Relaxed structures from a DFT study of interstitial H near the interface of HfO2 on GaN(0001)

They can include metastable forms and reference structures, such as a clean host or a free molecule. Learned potentials proposed many of the starting structures, and made any amorphous part.

A periodic cell (Ga150H9Hf72N150O146, charge -1), relaxed in HSE06:
527
Lattice="11.037 11.47 0 -11.92 11.47 0 0.3635 -0.1144 23.3649" pbc="T T T"
N -1.24 7.891 0.111
N -10.487 10.277 0.059
N 0.981 10.27 0.11
N -5.214 11.901 0.071
N 6.279 11.907 0.098
N -6.166 14.907 0.113
N 5.326 14.901 0.107
N 2.121 15.486 0.108
N -1.675 19.34 0.086
N -2.527 2.628 0.16
N 2.578 4.009 0.199
N -0.52 4.735 0.238
N -6.647 6.427 0.155
N 4.837 6.443 0.239
N 1.827 7.044 0.191
N -4.503 8.65 0.196
N 6.973 8.651 0.237
N -7.345 9.364 0.182
N 0.127 13.075 0.197
N -2.965 14.085 0.15
N -0.96 16.18 0.224
N 1.375 18.542 0.239
N 0.607 1.722 0.251
N -3.486 5.659 0.301
N 4.133 9.371 0.252
N -2.158 10.942 0.319
N 9.34 10.963 0.291
N 3.21 12.486 0.319
N -3.935 17.12 0.315
N -8.264 12.491 0.35
Ga 0.544 8.444 0.708
Ga -2.679 9.092 0.706
Ga -8.691 10.634 0.74
Ga 3.915 16.077 0.736
Ga 0.074 19.939 0.711
Ga -3.11 20.568 0.664
Ga -3.936 3.811 0.814
Ga 4.364 4.62 0.764
Ga 1.248 5.284 0.844
Ga -5.659 10.083 0.819
Ga 2.775 10.63 0.764
Ga -3.448 12.326 0.791
Ga 8.045 12.338 0.809
Ga -6.532 13.14 0.847
Ga -4.392 15.276 0.808
Ga 0.791 16.733 0.826
Ga -2.105 17.582 0.834
Ga -0.755 2.95 0.906
Ga -1.66 6.133 0.85
Ga -4.873 6.885 0.935
Ga -7.929 7.661 0.941
Ga 5.824 10.092 0.859
Ga -11.794 11.471 0.901
Ga 4.942 13.132 0.85
Ga 1.796 13.707 0.884
Ga -1.184 14.383 0.879
Ga 6.614 6.879 0.978
Ga 3.512 7.645 0.966
Ga -0.342 11.401 0.978
Ga -9.648 13.72 0.979
N 0.505 8.417 2.722
N -2.605 9.158 2.718
N -8.752 10.698 2.737
N 3.994 16.068 2.733
N 0.058 19.897 2.706
N -3.043 20.634 2.697
N -3.912 3.838 2.781
N 4.445 4.606 2.77
N 1.35 5.345 2.81
N -1.71 6.129 2.807
N -4.823 6.878 2.845
N -5.663 9.997 2.779
N 5.816 10.001 2.813
N 2.722 10.701 2.761
N -11.853 11.451 2.827
N -3.456 12.248 2.755
N 8.021 12.255 2.766
N -6.538 13.037 2.79
N 4.931 13.034 2.789
N 1.827 13.749 2.824
N -1.243 14.481 2.833
N -4.348 15.304 2.779
N 0.909 16.805 2.782
N -2.15 17.593 2.793
N -0.809 3.031 2.858
N 6.663 6.881 2.881
N -7.905 7.654 2.851
N 3.563 7.657 2.884
N -0.38 11.432 2.881
N -9.638 13.756 2.895
Ga -2.587 2.557 3.432
Ga 2.699 4.096 3.437
Ga -0.401 4.833 3.443
Ga -3.467 5.615 3.437
Ga 1.782 7.132 3.432
Ga -1.263 7.923 3.389
Ga -4.355 8.688 3.398
Ga 7.133 8.694 3.408
Ga -7.426 9.454 3.399
Ga 4.049 9.455 3.423
Ga -10.507 10.179 3.394
Ga 0.977 10.162 3.427
Ga -2.173 10.929 3.408
Ga 9.319 10.934 3.383
Ga -5.213 11.762 3.414
Ga 6.264 11.767 3.43
Ga -8.296 12.471 3.411
Ga 3.167 12.475 3.407
Ga -3.027 14.02 3.421
Ga -6.126 14.828 3.41
Ga 5.347 14.825 3.397
Ga 2.251 15.548 3.406
Ga -0.846 16.291 3.418
Ga -3.905 17.08 3.442
Ga 4.445 17.826 3.431
Ga 1.342 18.601 3.388
Ga -1.711 19.393 3.368
Ga 0.505 1.764 3.47
Ga 4.887 6.367 3.458
Ga 0.069 13.226 3.47
N -7.422 9.431 5.349
N -10.52 10.188 5.349
N 9.329 10.949 5.346
N 1.373 18.6 5.347
N -1.707 19.377 5.341
N 0.502 1.78 5.409
N -2.582 2.546 5.393
N 2.712 4.092 5.391
N -0.386 4.84 5.405
N -3.464 5.611 5.389
N -6.559 6.367 5.373
N 4.92 6.38 5.407
N 1.813 7.134 5.392
N -1.261 7.908 5.364
N -4.342 8.666 5.357
N 7.133 8.669 5.373
N 4.048 9.433 5.38
N 0.96 10.178 5.385
N -2.149 10.943 5.366
N -5.21 11.728 5.361
N 6.262 11.731 5.377
N -8.301 12.482 5.358
N 3.168 12.479 5.361
N 0.065 13.242 5.408
N -3.021 14.015 5.385
N -6.104 14.802 5.368
N 5.366 14.793 5.353
N 2.269 15.546 5.361
N -0.831 16.303 5.379
N -3.905 17.082 5.392
Ga 2.284 2.288 5.973
Ga -0.818 3.058 6.037
Ga -3.905 3.824 6.003
Ga 4.484 4.595 6.003
Ga 1.379 5.353 6.026
Ga -1.699 6.127 6.02
Ga -4.793 6.891 6.002
Ga 6.692 6.89 6.025
Ga 3.585 7.653 6.009
Ga 0.496 8.404 6.026
Ga -2.587 9.169 6.021
Ga 8.894 9.176 6.004
Ga -5.659 9.941 5.986
Ga 5.813 9.941 6.004
Ga -8.75 10.697 5.97
Ga 2.725 10.698 6.008
Ga -0.38 11.449 5.999
Ga 11.096 11.455 5.979
Ga -3.451 12.225 6.011
Ga 8.025 12.225 6.012
Ga -6.533 13.002 5.968
Ga 4.934 13.001 5.981
Ga 1.84 13.753 5.982
Ga -1.257 14.523 6.025
Ga -4.334 15.301 6.014
Ga 4.038 16.056 5.985
Ga 0.938 16.817 5.984
Ga -2.139 17.597 6.003
Ga 3.147 19.119 5.965
Ga 0.055 19.877 5.977
N 2.29 2.287 7.916
N 4.501 4.589 7.943
N -5.652 9.928 7.933
N -8.746 10.698 7.907
N 11.098 11.468 7.926
N -6.515 12.988 7.906
N 4.948 12.984 7.925
N 1.845 13.75 7.925
N 4.058 16.049 7.925
N 0.949 16.812 7.942
N 3.16 19.115 7.915
N 0.059 19.874 7.926
N -0.807 3.058 8.012
N 1.389 5.349 7.989
N -1.696 6.117 7.984
N -4.786 6.888 7.961
N 6.701 6.882 7.998
N 3.589 7.645 7.971
N 0.498 8.399 7.983
N -2.58 9.171 7.981
N 8.896 9.179 7.959
N 5.809 9.927 7.955
N 2.727 10.696 7.958
N -0.374 11.461 7.952
N -3.438 12.211 7.964
N 8.03 12.212 7.969
N -1.243 14.521 7.995
N -4.31 15.303 7.975
N 7.148 15.286 7.956
N -2.134 17.591 7.965
Ga 2.739 4.061 8.543
Ga -7.419 9.427 8.549
Ga -8.288 12.488 8.51
Ga 3.181 12.491 8.548
Ga -6.093 14.769 8.532
Ga 5.376 14.765 8.549
Ga 2.293 15.532 8.524
Ga 1.399 18.607 8.538
Ga 0.516 21.671 8.51
Ga 0.544 1.76 8.572
Ga -0.376 4.858 8.636
Ga -3.468 5.607 8.591
Ga 4.916 6.373 8.597
Ga 1.831 7.136 8.613
Ga -1.271 7.899 8.639
Ga -4.344 8.67 8.633
Ga 7.138 8.681 8.631
Ga 4.053 9.424 8.605
Ga 0.951 10.196 8.572
Ga -2.116 10.941 8.638
Ga 9.362 10.944 8.62
Ga -5.213 11.702 8.569
Ga 6.256 11.701 8.588
Ga 0.098 13.23 8.588
Ga -3.016 13.988 8.591
Ga 8.45 13.992 8.591
Ga -0.816 16.324 8.599
Ga -3.881 17.09 8.637
Ga 4.475 17.839 8.561
Ga -1.708 19.378 8.595
N -8.259 12.493 10.426
N 0.525 21.684 10.431
N 0.582 1.761 10.536
N 2.777 4.045 10.479
N -3.483 5.594 10.545
N -7.422 9.436 10.487
N 0.954 10.203 10.508
N -5.2 11.687 10.512
N 6.264 11.685 10.534
N 3.199 12.505 10.476
N 5.39 14.749 10.484
N -6.073 14.757 10.45
N 2.324 15.522 10.46
N 4.455 17.826 10.507
N 1.393 18.594 10.488
N -1.699 19.39 10.533
N -0.362 4.854 10.644
N 4.893 6.369 10.555
N 1.814 7.122 10.591
N -1.269 7.891 10.589
N -4.355 8.67 10.596
N 7.132 8.694 10.581
N 4.042 9.425 10.563
N -2.086 10.94 10.602
N 9.391 10.949 10.584
N 0.132 13.235 10.557
N -3.011 13.957 10.565
N 8.448 13.969 10.572
N -0.8 16.321 10.585
N -3.86 17.093 10.645
Ga -0.784 3.019 11.049
Ga -8.746 10.723 11.024
Ga 1.025 16.784 11.044
Ga 0.084 19.924 11.021
Ga 2.383 2.268 11.107
Ga 4.541 4.541 11.106
Ga 1.478 5.284 11.125
Ga -4.818 6.877 11.138
Ga 0.487 8.452 11.124
Ga 2.723 10.735 11.085
Ga -6.51 12.987 11.12
Ga 1.916 13.768 11.133
Ga -1.225 14.506 11.062
Ga -4.345 15.263 11.093
Ga 7.118 15.277 11.104
Ga 4.077 16.023 11.091
Ga 3.142 19.136 11.144
Ga 6.675 6.915 11.15
Ga 3.575 7.662 11.213
Ga -5.7 9.959 11.221
Ga 11.168 11.439 11.204
Ga -3.466 12.136 11.169
Ga 8.012 12.144 11.161
Ga 4.959 12.98 11.155
Ga -1.75 6.134 11.275
Ga -2.582 9.159 11.335
Ga 8.91 9.17 11.299
Ga 5.786 9.949 11.275
Ga -0.324 11.454 11.255
Ga -2.077 17.65 11.303
O -8.942 10.969 12.814
O -0.847 2.693 12.878
O 2.032 5.261 12.95
H -2.573 9.233 12.885
H 8.88 9.194 12.861
O 2.547 11.046 12.872
O -6.573 12.758 12.904
O -1.305 14.244 12.912
O -4.445 15.02 12.938
O -7.125 15.701 12.927
O 4.201 15.76 12.938
O 1.354 16.769 12.906
O 0.29 20.036 12.852
O 2.503 2.349 12.985
O -5.138 6.781 12.985
O 6.309 6.92 12.959
O -7.851 7.887 12.952
O 0.655 8.606 12.998
O 4.932 12.806 12.956
O 1.968 13.981 13.024
O 7.083 15.187 13.003
O -2.118 6.269 13.054
O 3.373 7.855 13.101
O 5.662 9.939 13.132
O -5.782 9.965 13.104
O -11.533 11.456 13.071
O -0.062 11.532 13.123
O -3.593 12.02 13.106
O 7.897 12.054 13.086
O -1.638 17.938 13.118
H -3.761 17.172 13.561
Hf 1.499 7.013 13.927
Hf -3.086 13.88 13.869
Hf 8.422 13.917 13.879
Hf 0.295 18.242 13.878
Hf 0.695 1.813 13.967
Hf -6.237 8.158 14.009
Hf 0.224 13.358 14.035
Hf -7.976 12.216 14.1
Hf -5.49 16.55 14.123
Hf 5.133 7.997 14.197
Hf -10.236 10.051 14.239
Hf 3.57 12.238 14.196
Hf 5.815 16.483 14.151
Hf 3.328 4.304 14.292
Hf 1.294 10.172 14.333
Hf 2.636 15.794 14.254
O 4.652 5.991 14.636
Hf 6.954 11.002 14.608
Hf -4.511 11.047 14.691
O -0.039 5.956 14.79
O 4.073 17.337 14.844
O -4.451 8.992 14.87
O -2.094 4.003 15.021
Hf -2.087 6.103 14.972
O 6.808 8.985 14.97
O 1.466 3.349 15.113
O -8.39 10.309 15.106
O 1.535 12.245 15.133
O -9.921 12.265 15.131
O -2.926 15.452 15.061
Hf -2.691 17.523 15.072
O 3.176 10.38 15.166
O -0.729 17.062 15.198
O -0.972 1.647 15.299
O -1.45 13.181 15.317
O 1.012 14.795 15.321
O 1.707 17.428 15.298
O 0.59 19.65 15.277
O -4.085 6.203 15.432
O 3.604 13.941 15.434
O -7.879 13.976 15.38
O 2.407 5.874 15.471
O 1.456 8.261 15.48
O -6.349 11.801 15.488
O 5.233 11.799 15.55
O -4.135 13.131 15.563
O 7.428 13.186 15.556
O -4.682 17.889 15.635
O -0.532 21.714 15.742
O -0.085 10.151 15.785
O 5.816 15.406 15.81
O -5.766 15.501 15.829
O -6.988 8.348 15.946
O 8.531 10.63 15.906
O -2.842 10.715 15.909
O -1.744 7.869 16.155
O 4.347 8.323 16.18
O -2.304 19.316 16.167
Hf 0.755 4.833 16.319
Hf -3.542 8.816 16.626
Hf 0.425 16.388 16.648
Hf 3.152 18.195 16.573
Hf 7.78 8.675 16.683
Hf -1.141 11.62 16.686
Hf 10.233 11.55 16.685
Hf -5.995 13.628 16.689
Hf 5.607 13.612 16.735
Hf -7.268 10.328 16.785
Hf -2.196 2.984 16.873
Hf 4.26 10.341 16.89
Hf -9.37 13.514 16.88
Hf -2.792 14.458 16.896
Hf 3.157 6.993 17.026
O -5.183 10.097 17.018
Hf 2.192 13.619 16.98
Hf -0.418 19.981 17.031
O -2.258 5.201 17.068
Hf 0.032 8.508 17.118
O 2.36 15.86 17.098
O -2.933 16.653 17.11
O 6.248 10.017 17.197
O 2.412 4.149 17.283
O 4.628 17.185 17.348
O 4.646 5.721 17.364
O 0.834 1.287 17.534
Hf -4.409 5.306 17.524
O 0.398 6.424 17.537
O 0.419 12.814 17.515
O -0.335 3.711 17.566
O -0.9 15.227 17.57
Hf -5.135 16.803 17.554
O -8.426 11.824 17.654
O 3.084 11.893 17.709
O -0.234 17.928 17.727
O 1.51 20.275 17.669
O -4.544 14.63 17.765
O 7.089 14.655 17.761
O -4.288 7.39 17.872
O 2.013 8.681 17.911
O 6.974 7.367 18.033
O -2.105 12.837 18.033
O 9.38 12.852 18.049
O -7.606 14.102 18.103
O -1.296 21.533 18.132
O -0.773 10.126 18.166
O 3.967 14.164 18.168
O -5.907 12.193 18.268
O 5.645 12.219 18.332
O -3.243 9.566 18.64
O 2.691 18.082 18.641
O 8.198 9.485 18.709
O -7.014 9.595 18.69
Hf -1.232 5.534 18.829
Hf 3.541 16.151 18.804
Hf 3.714 4.538 18.869
O 4.388 9.756 18.869
Hf -1.887 16.946 18.858
O 2.978 6.506 19.101
Hf -5.092 10.447 19.084
Hf 0.041 2.268 19.215
O -3.191 5.64 19.247
O -1.271 7.573 19.175
Hf 6.406 10.442 19.207
Hf -0.429 13.782 19.168
O 1.501 14.63 19.225
O -6.191 16.119 19.249
O 5.506 16.145 19.291
O -3.834 17.031 19.323
O -1.924 18.946 19.306
Hf -8.643 8.637 19.433
O 1.967 3.04 19.488
Hf -7.594 12.405 19.605
O -1.372 3.7 19.715
Hf 3.958 12.457 19.651
O -1.938 15.078 19.716
Hf -3.5 7.569 19.776
Hf 2.802 8.83 19.753
Hf 9.676 10.367 19.924
Hf -1.802 10.458 19.91
Hf -4.036 18.995 19.879
O 0.007 0.472 20.221
O -8.994 10.52 20.205
O -0.485 12.045 20.238
O -5.019 8.85 20.398
O 2.412 10.643 20.425
O -3.557 11.574 20.371
O 7.955 11.564 20.418
O 6.423 8.867 20.518
O -6.192 11.36 20.673
O -6.408 13.814 20.718
O 5.323 11.426 20.773
O 5.133 13.867 20.757
O 0.968 19.242 20.754
O 1.332 7.788 20.852
O 3.447 16.191 20.914
O 3.86 4.61 21.013
O -7.442 7.767 20.961
O -0.644 21.167 21.047
O 3.967 7.872 21.132
O -2.422 8.802 21.059
O 2.439 12.987 21.099
Hf -5.747 15.767 21.119
O 0.866 16.675 21.096
O 1.249 5.053 21.182
O -1.397 5.883 21.153
O -0.249 9.854 21.166
O -9.04 12.831 21.183
Hf 5.797 15.806 21.19
O -1.895 17.242 21.192
O -2.871 20.233 21.16
O -4.634 6.431 21.28
Hf -0.649 7.79 21.306
O -0.244 14.296 21.289
O -4.018 14.711 21.315
O 7.529 14.79 21.321
O -5.18 17.865 21.335
Hf -1.089 19.162 21.264
O 0.086 2.698 21.36
Hf -10.363 11.186 21.412
Hf -4.835 12.69 21.441
Hf 1.676 14.879 21.385
Hf 2.649 6.329 21.504
Hf 6.71 12.731 21.491
Hf 2.014 3.23 21.591
Hf 1.003 11.41 21.571
Hf 2.233 17.915 21.631
Hf -1.45 3.914 21.741
Hf -1.939 15.303 21.743
Hf -5.74 8.002 22.024
Hf 5.701 7.997 22.141
H 9.742 10.892 22.643
H -3.208 5.77 22.672
H -1.703 10.828 22.674
H -7.981 12.494 22.703
H 3.55 12.467 22.669
H -3.681 17.218 22.687
